rutile-type cobaltous fluoride, constrained to the MnF<sub>2</sub> lattice
functional: DFT-PBEsol
remark: without LO-TO splitting
top zone-centre optical mode: 390 1/cm

ZrNbCN (P4/mmm)
functional: DFT-r2SCAN
remark: without LO-TO splitting
top zone-centre optical mode: 575 1/cm

PbZnS<sub>2</sub> (R-3m)
functional: PET-OMat-S (machine-learned potential)
remark: without LO-TO splitting
top zone-centre optical mode: 255 1/cm

Sn<sub>2</sub>GePb<sub>2</sub> (Imm2)
functional: PET-OMAD-S (machine-learned potential)
remark: without LO-TO splitting
top zone-centre optical mode: 195 1/cm

MnFeCo<sub>2</sub> (P2/m)
functional: MEAM (force field)
remark: without LO-TO splitting
top zone-centre optical mode: 290 1/cm

ThNiSn (F-43m)
functional: DFT-PBEsol
remark: without LO-TO splitting
top zone-centre optical mode: 155 1/cm

ScAlO3 (R-3)
functional: SevenNet-0 (machine-learned potential)
remark: without LO-TO splitting
top zone-centre optical mode: 673 1/cm

TaNbC<sub>2</sub> (P-6m2)
functional: DFT-PBEsol
remark: without LO-TO splitting
top zone-centre optical mode: 745 1/cm

SrAgAs (P6<sub>3</sub>/mmc), -2.4% strain applied along the [1-100] axis
functional: MACE-MPA-0 (machine-learned potential)
remark: without LO-TO splitting
top zone-centre optical mode: 178 1/cm

SiGe<sub>5</sub>P<sub>8</sub> (Pm)
functional: PET-OMat-S (machine-learned potential)
remark: without LO-TO splitting
top zone-centre optical mode: 486 1/cm

YAlO3 (R-3c), +1% biaxial strain in the (0001) plane
functional: PET-MAD-S 1.6 (machine-learned potential)
remark: without LO-TO splitting
top zone-centre optical mode: 756 1/cm

Au<sub>2</sub>ZnHfS<sub>4</sub> (I-42m)
functional: PET-MAD-S 1.6 (machine-learned potential)
remark: without LO-TO splitting
top zone-centre optical mode: 372 1/cm

α-beryllium diiodide (Ibam)
functional: PBE+D3(BJ)
remark: without LO-TO splitting
top zone-centre optical mode: 499 1/cm

SnGe<sub>3</sub>Si<sub>2</sub>N<sub>8</sub> (Imm2)
functional: PET-OMat-S (machine-learned potential)
remark: without LO-TO splitting
top zone-centre optical mode: 906 1/cm

Hg<sub>3</sub>S<sub>2</sub>Se (C2)
functional: PET-OMAD-S+D3(BJ) (machine-learned potential)
remark: without LO-TO splitting
top zone-centre optical mode: 328 1/cm

YSc<sub>2</sub>InN<sub>4</sub> (P2/m)
functional: DFT-PBE
remark: without LO-TO splitting
top zone-centre optical mode: 595 1/cm